DFT results

formula & symmetry & system & expt. & functional & remark & result \\
\hline
Cs2 F6 Pb1 (10$\bar{1}$0) surface & P$\bar{3}$m1, #164 & 11.1 Å film & - & HSE06 & - & average nearest-neighbor distance ⟨d$_{NN}$⟩ 2.294 Å; distance between the top and bottom atomic planes of the slab 9.096 Å; separation of the closest pair of atoms 2.047 Å \\
Cr1 Li2 O4 & R$\bar{3}$, #148 & N dopant on an O site (site 3 of 4), 1 in 24 & - & LDA & - & total spin magnetic moment of the cell 1 μ_B; maximum local spin moment 0.612 μ_B \\
Co2PdAl3 & P4/mmm & (110) surface, 4.0 Å film & - & PBEsol & - & surface energy σ 2.2 J/m^2 \\
WAl3 & Pmm2 & neutral W-on-Al antisite (site 2 of 3), 32-atom cell, W-rich & - & PBEsol & - & formation energy E$_{f}$ 0.5 eV \\
Ba2 O5 Sc2 & Cm, #8 & N dopant on an O site (4-fold site), 1 in 20 & - & r2SCAN & - & substitution energy 5.4 eV \\
N2 Ti1 W1 & P3m1, #156 & - & - & vdW-DF3-opt2 & - & DOS within ~0.2 eV of E$_{F}$ 0.635 states/eV per atom \\
PtPdSi4 & R-3m & (11-20) surface, 8.2 Å film & - & r2SCAN & - & work function 4.7 eV \\
Hf2 N1 Ni1 Zn1 (100) surface & P4/nmm, #129 & 11.9 Å film & - & HSE12 & - & calculated band-gap energy 0.0 eV \\
Cu1 In1 S2 & Pnma, #62 & - & Cu1 In1 S2 (chalcopyrite, I-42d): bulk modulus 71.1 GPa & PET-OMAD-S (machine-learned potential) & - & K$_{0}$ 75 GPa \\
Pt8CuAg & P4/m & - & - & optB86b-vdW & - & DOS within ~0.4 eV of E$_{F}$ 1.148 states/eV per atom \\
Ca2RuNiGe2 & P-4m2 & neutral Ge-on-Ru antisite, 24-atom cell, from the pure elements & - & BLYP & doubtful: it includes the strain energy of another functional's geometry & formation energy E$_{f}$ 1.1 eV \\
Co6 Cr1 Ge3 Mn2 & C2/m, #12 & - & - & r2SCAN & doubtful: it includes the strain energy of another functional's geometry & excess enthalpy over a mechanical mixture of P4/mmm MnCo$_{2}$Ge and P4/mmm CrCo$_{2}$Ge 2.219 meV atom⁻¹ \\
B1 PbSe & - & Hf dopant on a Pb site, 3.7% Hf & - & r2SCAN & - & a-axis length 6.164 Å; mean distance between the dopant and its 6 nearest neighbours 2.727 Å; relative change in volume per atom -0.673 % \\
Al5 Ti1 (010) surface & C2/m, #12 & 12.8 Å film & - & MACE-MPA-0 (machine-learned potential) & - & surface energy σ 1.0 J/m^2 \\
N5 Nb4 & I4/m, #87 & Hf dopant on a Nb site, 25% Hf & - & r2SCAN & - & DOS within ~0.4 eV of E$_{F}$ 0.203 states/eV per atom \\
As2 Be1 K2 Rb2 (11$\bar{2}$0) surface & R$\bar{3}$m, #166 & 5.7 Å film & - & PET-OMAD-S (machine-learned potential) & - & surface energy σ 0.2 J/m^2 \\
Ca1 Pd2 Sb1 & Pnma, #62 & - & - & HSE06 & doubtful: it includes the strain energy of another functional's geometry & formation enthalpy -1.0 eV atom⁻¹ \\
InGa2As2Sb & I-4m2 & (100) surface, 8.4 Å film & - & HSE12 & - & calculated band-gap energy 1.5 eV \\
As2 La3 P1 (010) surface & Immm, #71 & 12.1 Å film & - & HSE06 & - & calculated minimum direct band gap 0.145 eV \\
Br3 Fr1 Ni1 & P6$_{3}$/mmc, #194 & - & - & HSE03 & - & calculated max. energy gap near E$_{F}$ 3.187 eV; calculated energy gap between occupied and unoccupied states 3.187 eV; maximum local spin moment 1.638 μ_B \\
Au2 La3 Ni2 & P$\bar{1}$, #2 & - & - & r2SCAN & - & a-axis length 3.990 Å; unit-cell edge length b 5.950 Å; c-axis length 8.065 Å; theoretical density 9.191 g cm⁻³; average nearest-neighbor distance ⟨d$_{NN}$⟩ 2.729 Å; La–neighbour distance averaged over the 8 closest atoms 3.132 Å \\
Cd4 S1 Se1 Te2 & I$\bar{4}$, #82 & - & - & PBEsol & - & formation enthalpy -0.5 eV atom⁻¹ \\
Be1 Se4 Zn3 & P$\bar{4}$3m, #215 & Sb dopant on a Se site, 1 in 16 & - & r2SCAN & - & a-axis length 5.568 Å; mean distance between the dopant and its 4 nearest neighbours 2.516 Å; relative change in volume per atom 1.544 % \\
Mg3BN3 & P4/mmm & (110) surface, 4.4 Å film & - & PBEsol & - & CBM depth below vacuum 3.3 eV \\